When C on O's site next to Ge on Si's site in alpha-quartz SiO2 (P3221) (charge 0, C1 symmetry, local vibrational mode: the only one, an asymmetric Si-C-Ge stretch, in a phonon gap) is calculated with PBEsol at r2SCAN's lattice (remark: its lab check passed, but had no case like this), the harmonic vibrational frequency is 1010 cm⁻¹.
We ran binary-encounter-Bethe (BEB) theory on Hartree-Fock orbitals with an ωB97M-V threshold on gaseous Fe(CO)(NO)2 (name: carbonyldinitrosyliron) (remark: not checked against measurements; its ionization threshold is unsure; Hartree-Fock's electronic state may differ from DFT's; spin-contaminated) and found that its ionization rate constant Kiz for Maxwellian electrons at Te = 2 eV is 2.1e-16 m³/s, its ionization rate constant Kiz for Maxwellian electrons at Te = 3 eV is 1.5e-15 m³/s, its ionization rate constant Kiz for Maxwellian electrons at Te = 5 eV is 9.7e-15 m³/s and its ionization rate constant Kiz for Maxwellian electrons at Te = 10 eV is 5.5e-14 m³/s.
When oxygen interstitial in low-density a-InGaZnO₄ with a density of 5.24 g cm⁻³ (at a site where it rests at charge 0 as a peroxide ion, with O bonded to Ga at 1.93 Å, Zn at 2.25 Å, In at 2.48 Å, and O bonded to Zn at 2.11 Å, In at 2.15 Å, Zn at 2.38 Å) is calculated with HSE06 (relaxed in HSE06) (remark: a learned potential made the glass; not checked against measurements, and a related check on crystals missed; one site in one model; a lower form of another sort isn't counted), the (0/-) CTL below the CBM is 0.87 eV, the (-/2-) CTL below the CBM is 1.52 eV, the (0/-) CTL above the VBM is 1.86 eV and the (-/2-) CTL above the VBM is 1.21 eV.
When monoclinic (P21/c) Hf0.5Zr0.5O2 with N on 3.12% of the anion sites and compensating vacancies on 1.56% of the O sites (clamped to the polar phase's (001) plane at 0% biaxial strain, in its own lowest orientation, one quasi-random Hf16Zr16O61N2 cell) is calculated with r2SCAN+rVV10, the effective CN of N is 3.8 and the average bond length of N is 2.129 Å.
We ran r2SCAN+rVV10//rev-vdW-DF2 on the reaction RuO(OH)* + H* → RuO* + H2O* on Al-terminated RuAl(100) (remark: the same calculation in rev-vdW-DF2 missed its lab check; a lower path, on which other bonds change too, may exist; only an estimate, as no saddle converged) and found that its activation energy relative to the separately adsorbed reactants is 1.31 eV.
When cobalt at an interstitial site in wurtzite GaN (spin magnetic moments of 3 and 2 μB in charge states +2 and +1, respectively) is calculated with r2SCAN + one-dimensional multiphonon theory with HSE06 coupling (remark: other routes probably dominate; depends on where the coupling is taken; such values missed their lab check badly, and real capture can be far faster), the direct MPE hole capture cross section at 300 K (initial charge +1) is 7.2e-21 cm².
We ran PBEsol on r2SCAN geometries on Se replacing Si at the coherent twin interface with (111) twin plane in SiC (F-43m) (ortho-twin, in the 0 charge state) (remark: not checked against measurements; a lower structure may be missing) and found that its E_seg at the site nearest the fault plane, negative for binding is 0.214 eV and its ΔE_seg (most favorable site near the fault, negative = segregation favored) is -0.123 eV.
We ran transition-state theory on r2SCAN+rVV10 on (2,4-dimethylpentadienyl)(ethylcyclopentadienyl)ruthenium adsorbed on a-Al₂O₃ with a surface OH coverage of 7.2 per nm² (A = 1.11 nm² per cell) (remark: not checked against measurements; one patch of a glass that a learned potential made; the slab has a lower form) and found that its Arrhenius activation energy Ea,des for desorption of the intact molecule, T = 250 °C is 1.12 eV, its log10 of the prefactor of molecular desorption in s⁻¹ at 250 °C is 18.2, its log10 of the rate coefficient for molecular desorption in s⁻¹ at 150 °C is 4.8, its log10 of the rate coefficient for molecular desorption in s⁻¹ at 250 °C is 7.4, its log10 of the rate coefficient for molecular desorption in s⁻¹ at 350 °C is 9.1 and its log10 of the rate coefficient for molecular desorption in s⁻¹ at 450 °C is 10.4.
When Cu-segregated Ru(0001)/3C-SiC(111) coincidence interface, Si-terminated (one solute per 0.76 nm² of interface, lattice-matched at 4:3 surface cells with a 30° twist, mismatch strain of 1.4% and 1.4% taken up by SiC) is calculated with DFT-r2SCAN (remark: not checked against measurements; an idealized interface, with no sites tried inside the SiC; includes a transfer of charge that parted faces wouldn't have), the ΔE_seg (free surface) for a solute moving from a bulk Ru substitutional site onto the SiC fracture surface, negative if bound is -0.55 eV.
When atomic Cl adsorbed on Mo(110) precovered with 5.3 O per nm² (1.12 nm² cell) is calculated with optB88-vdW//rev-vdW-DF2 (remark: the same calculation in rev-vdW-DF2 missed its lab check on clean surfaces), the adsorption energy, with more negative values meaning stronger binding is -4.09 eV and the adsorption energy penalty vs. the clean surface (positive = weaker binding) is 0.28 eV.
We ran r2SCAN+rVV10 on the reaction Br(g) → Br(surface) on initially bare Si0.5Ge0.5(100), with buckled dimers (p(2×2)), after adsorbing 1.6 Br per nm² (surface area of 1.23 nm² per cell) (remark: this method missed its lab check on metals; one random arrangement of the alloy) and found that its mean energy change of the reaction on going from zero to this coverage is -3.38 eV.
When wurtzite AlN doped with 16.7% Y on the cation sites ((0001) film, +2% epitaxial strain, one Al₄₀Y₈N₄₈ SQS supercell) is calculated with HSE06 on r2SCAN+rVV10 geometries (remark: this method missed its lab check), the calculated energy gap (counting any defect levels) is 4.5 eV.
We ran DD-PBE0 on r2SCAN geometries on an extra V atom in amorphous SiO2 (charge 0, mean over cells' lowest sites) (remark: not checked against measurements; a learned potential made the glass) and found that its insertion energy relative to an isolated V atom is -1.55 eV.
When the reaction Si-O + H2O → Si-OH + H-O of one molecule with one Si-O bond in a-Hf₂Si₂O₅N₂ (local geometry of one site picked for low-energy transition and final states: 1.62 Å bond from the attacked Si (3 O and 1 N ligands) to the leaving O (bound to 2 Si, 132° apart)) is calculated with PBE0-D3(BJ) on r2SCAN+rVV10 geometries (remark: a learned potential made the glass), the calculated Γ-point band gap of the cell before the molecule is introduced is 4.85 eV, the calculated HOMO–LUMO gap of the reactant-complex cell at Γ is 5.13 eV, the calculated Γ-point band gap of the cell at the transition state is 5.14 eV and the calculated zone-centre energy gap of the cell at the product geometry is 5.18 eV.
When an O atom (bonded to 1 In and 3 Zn; 3.51 Å from the defect) at interstitial H (charge -1; as a hydroxyl; nearest metals Zn at 2.3 Å, In at 2.5 Å, In at 2.6 Å, In at 2.8 Å and In at 2.8 Å) in amorphous In-Zn oxide (In:Zn = 1:1) is calculated with DFT-r2SCAN (remark: such values missed their lab check; a learned potential made the glass; metals trap two of the electrons, and in HSE06 such forms are almost never as stable as charge +1; includes a lasting rearrangement of the glass), the electric quadrupole coupling constant C_Q of the O-17 nucleus is 2.06 MHz and the ηQ is 0.51.
We ran DD-PBE0 on nitrogen substituting for oxygen in amorphous indium zinc oxide with In:Zn = 1:5 (O site originally coordinated by three Zn at 1.96, 1.98 and 2.00 Å and one In at 2.23 Å) (remark: a learned potential made the glass; not checked against measurements, and a related check on crystals missed; a single hole may be bound too weakly; one site in one model) and found that its (+/0) CTL below the CBM is 1.25 eV, its (0/-) CTL below the CBM is 0.88 eV, its (+/0) CTL above the VBM is 1.42 eV and its (0/-) CTL above the VBM is 1.79 eV.
When the reaction B-O + HF → B-F + H-O of one molecule with one B-O bond in borosilicate glass (BSG) with 4 B atoms per 15 Si atoms (Si₃₀B₈O₇₂ cell) (attack on B in one BO3 unit, breaking a representative 1.36 Å bond to the O that bridges 1 B and 1 Si at 125°) is calculated with r2SCAN+rVV10 (remark: barely checked against measurements; the glass is a bond-switching model; probably about 0.2 eV too low, to judge by coupled cluster on molecules; the attacked bond doesn't fully break), the relative TS energy ΔETS (w.r.t. the gas-phase reactant and guest-free glass) is 0.64 eV and the energy barrier relative to the most stable pre-reaction complex at the bond is 1.08 eV.
We ran DD-PBE0 on HSE06 geometries on a pair made of a carbon-on-oxygen substitution and hydrogen at an interstitial site in ordered Hf₀.₅Zr₀.₅O₂ (Pc) (polar orthorhombic phase, Hf and Zr in alternate (001) planes, charge 0, spin 1/2, on the O site with 2 Hf and 1 Zr at a mean 2.11 Å, about C1 symmetry, nucleus: Zr with 6 O at 2.05 to 2.29 Å and 1 C at 2.30 Å, 2.3 Å from the atom with the most spin) (remark: this charge is never the stable one; the isotropic part lacks core polarization) and found that its axial hyperfine parameter b of ⁹¹Zr (defined by A∥ = a + 2b) is -9.56 MHz.
When atomic nitrogen overlayer on the cobalt (0001) surface (in-plane cell area 0.85 nm²) is calculated with rev-vdW-DF2 (remark: not checked against measurements), the average formation energy per adsorbate at a coverage of 14.1 nm⁻², relative to gas-phase N₂ is 0.20 eV, the average formation energy per adsorbate at a coverage of 15.3 nm⁻², relative to gas-phase N₂ is 0.36 eV and the average formation energy per adsorbate at a coverage of 16.5 nm⁻², relative to gas-phase N₂ is 0.50 eV.
We ran ωB97X-D3(BJ) on gaseous ZrEt (name: ethylzirconium) (remark: a ground state's spin is unsure) and found that its energy of zero-point vibrations is 1.695 eV, its lowest harmonic vibrational wavenumber is 80 cm⁻¹ and its highest harmonic frequency is 3124 cm⁻¹.
When LiCo₆Ge₆ (lithium cobalt germanide) (P6/mmm) (crystal structure from r2SCAN) is calculated with r2SCAN with spin–orbit coupling + Boltzmann transport with a constant mean free path (remark: the same calculation in r2SCAN missed its lab check; the mean Hall coefficient's sign depends on the scattering that is assumed; so anisotropic that a polycrystal's value can lie far from the mean), the low-field ordinary Hall constant at 295 K for a field applied along the a direction (positive if hole-like) is 0.512 ×10⁻¹⁰ m³/C, the low-field ordinary Hall coefficient RH at 295 K for B ∥ c is 2.71 ×10⁻¹⁰ m³/C and the ordinary ⟨RH⟩ (295 K, B → 0, orientation average) is 1.24 ×10⁻¹⁰ m³/C.
We ran optB88-vdW//rev-vdW-DF2 on N atom adsorbed on the Si-terminated Mo₅Si₃(110) surface (remark: the same calculation in rev-vdW-DF2 missed its lab check) and found that its formation energy relative to NH₃(g) and H₂(g) is -0.21 eV.
When Ga-substituted perovskite SrHfO₃ (1 Ga_Hf + 1 H_i per 8 f.u.) (lowest-energy config. found, stress = 0, SG P1, pseudocubic a ≤ b ≤ c, single domain, 0 K, const. strain) is calculated with DFT (LDA) (remark: the same calculation in r2SCAN+rVV10 missed its lab check), the smallest principal static dielectric constant εs,min is 23.6, the intermediate principal static relative permittivity is 25.2 and the max. principal static k-value is 31.9.
When a Ge dangling-bond defect (three Si nearest neighbors) near the interface of SiO₂ with (001)-oriented relaxed Si₀.₇₅Ge₀.₂₅ (0.5 Å into the Si0.75Ge0.25 from interface 2, total charge 0, reaction: Ge• + H2 → Ge-H + H) is calculated with DFT-HSE06 (remark: one path at one site in one model; the released atom ends up bonded, not free; the reactants have a lower arrangement; this method missed its lab check), the forward barrier height is 0.28 eV and the reaction energy (negative = exothermic) is -0.66 eV.
When the second intermediate in the aqueous cleavage of the Sn-O bond of Sn(CH3)(OH)2-OSn(OH)2CH3 (a cluster model of a tin-oxo resist) by HF2⁻ (3 further explicit waters, etchant at 1 mol/L, a path on which the metal first binds the new group; at this point: with the bond whole and a new group other than water on the metal) is calculated with ωB97M-V/SMD//B3LYP-D4, the Wiberg bond index (WBI) for the Sn-O bond to the departing group is 0.69, the IAO atomic charge at the Sn centre is 1.89 e and the intrinsic atomic orbital (IAO) charge of the departing oxygen is -1.04 e.
When S at the Σ11 (332)[1-10] symmetric tilt grain boundary in fcc Cu (substituting for Cu 2.4 Å from the boundary plane, one solute atom per 1.20 nm²) is calculated with DFT-r2SCAN (remark: this method missed its lab check), the segregation energy relative to a substitutional site in bulk Cu (negative = favorable segregation) is -0.46 eV.
When nitrogen substituting for oxygen in amorphous indium zinc oxide with In:Zn = 5:1 (O site originally coordinated by three In atoms at 2.09, 2.10 and 2.16 Å) is calculated with DFT-r2SCAN (remark: a learned potential made the glass; not checked against measurements, and a related check on crystals missed; one site in one model; may include the glass's own relaxation), the (+/-) CTL above the VBM is 0.82 eV.
When the reaction SiMe3(NHSiMe3) → SiMe3* + NHSiMe3* (SiMe3(NHSiMe3) = hexamethyldisilazane) on amorphous HfO2 with 6.7 OH per nm² (1.19 nm² cell) is calculated with rev-vdW-DF2//r2SCAN+rVV10 (remark: r2SCAN+rVV10 missed its lab check on barriers; one patch of a glass that a learned potential made), the activation energy Ea referenced to the adsorbed state is 1.34 eV and the TS energy relative to separated reactants is 0.41 eV.
We ran r2SCAN ΔSCF on r2SCAN+rVV10 geometries on a surface Ni atom (bonded to 4 Si, and to Cl of the adsorbate; 0.2 Å above the adsorbate-free surface's top heavy atom) beside reacted WCl6 (split into Cl4W (on Ni and Si) and 2 × Cl (on Si)) on clean (010)-oriented NiSi surface (Pnma convention, b shorter than a and c) (adsorbate coverage of 0.89 per nm²) (remark: its lab check passed, but had no case like this; the thin slab distorts; the surface is metastable, as it has a lower form; other products may be lower) and found that its Ni 2p3/2 core-level shift with respect to the substrate line is -0.85 eV, its Ni 2p3/2 core-level shift excluding final-state screening, relative to the same line of the substrate is -0.76 eV and its final-state contribution to the Ni 2p3/2 core-level shift relative to the substrate peak is -0.09 eV.
We ran PBEsol ΔSCF on r2SCAN+rVV10 geometries on a surface Si atom (bonded to 3 Si, and to N of the adsorbate; 0.5 Å below the adsorbate-free surface's top heavy atom) beside intact adsorbed MeNH2 on clean Si(100)-p(2×2) surface with asymmetric dimers (adsorbate coverage of 0.85 per nm²) and found that its binding energy Eb of the silicon 2p3/2 level with respect to the vacuum level of the surface without adsorbates (calibrated to one measured line) is 105.02 eV and its Si 2p3/2 core-level shift with respect to the substrate line is 0.68 eV.
When the surface reaction CH₃NC(CH₃)NCH_ads → CH₃CNCH₃_ads + HCN_ads over Ru(10-11) is calculated with RPBE//rev-vdW-DF2 (remark: not checked against measurements), the reaction energy at infinite separation of the adsorbed species is -0.24 eV.
When HfCl₄ on chlorinated rutile TiO₂(110) (2.6 terminal Cl and 2.6 bridging Cl per nm²) (intact molecule, surface coverage 0.87 nm^-2) is calculated with RPA@PBEsol//r2SCAN+rVV10 (remark: not checked against measurements; depends on the slab's thickness), the Ead (negative values indicate attraction to the surface) is -0.87 eV.